1. CeBr3Cl (C2/m): r²SCAN+rVV10 electron effective mass along the b axis 29 m_e
2. CsBaVSe4 (P2_1/m): r²SCAN+rVV10 E(VB) − E(VB−1) 0.09 eV
3. Ba2Au6AlSi (Immm): r2SCAN interband imaginary permittivity ε″ at 3 eV 9.7, interband imaginary permittivity ε″ at 5 eV 5.2
4. CaTiSb (P4/nmm): r2SCAN DOS(EF) 0.15 per eV per atom